formula & symmetry & theory & remark & magnetic moment per atom [Bohr magnetons per atom] \\
\hline
Na2Zn6O7 & P-6 & r²SCAN & - & 0.00 \\
sodium chloride & I4/mcm, No. 140 & r²SCAN & - & 0.00 \\
CsBaLa₃Sb₂TeSeS & R3m, No. 160 & HSE06 & - & 0.00 \\
NaCoZr2F11 & C2/m & r2SCAN+U & the magnetic order is undecided & 0.00 \\
KMn2(CN2)N & P4/mmm & r²SCAN & - & 0.00 \\
MnTiO$_{4}$ & P2/c, No. 13 & r2SCAN+U & - & 0.00 \\
manganese pyrovanadate & P$\bar{3}$1m, No. 162 & r2SCAN+U & - & 0.00 \\
YHfNbO$_{6}$ & P$\bar{1}$, No. 2 & r²SCAN & - & 0.00 \\
PtC$_{6}$Bi$_{2}$ & R$\bar{3}$m, No. 166 & r2SCAN+rVV10 & - & 0.00 \\
Tl$_{3}$FeF$_{5}$ & Cmcm, No. 63 & r2SCAN+U & the magnetic order is undecided & 0.44 \\
LiLuMo$_{2}$O$_{8}$ & P2, No. 3 & r²SCAN & - & 0.00 \\
rock-salt InN & Fm-3m & r²SCAN & - & 0.00 \\
YFe8Co4 & I4/mmm & r²SCAN & - & 2.19 \\
Ba$_{3}$Bi$_{3}$CrO$_{3}$ & P6$_{3}$/mmc, No. 194 & r²SCAN & - & 0.00 \\
SrZn$_{2}$ & P4/nmm, No. 129 & r²SCAN & - & 0.00 \\
YFe$_{6}$Co$_{6}$ & Immm, No. 71 & PBE & - & 1.85 \\
Mn$_{3}$FeBeB$_{3}$ & Pm, No. 6 & r²SCAN & - & 1.05 \\
Hf$_{2}$V$_{3}$Zn & P6$_{3}$/mmc, No. 194 & r²SCAN & - & 0.09 \\
InSiI5 & P-1 & r2SCAN+rVV10 & - & 0.00 \\
antifluorite sodium telluride & - & PBE & - & 0.00 \\
Rb$_{3}$Fe$_{2}$Br$_{2}$Cl$_{7}$ & C2/m, No. 12 & r2SCAN+U+rVV10 & - & 0.00 \\
Ti$_{2}$CSe & P6$_{3}$/mmc, No. 194 & r²SCAN & - & 0.00 \\
NaAuSe & I4/m, No. 87 & r²SCAN & - & 0.00 \\
K$_{2}$Cu$_{2}$TiSe$_{4}$ & P4$_{2}$/mcm, No. 132 & r²SCAN & - & 0.00 \\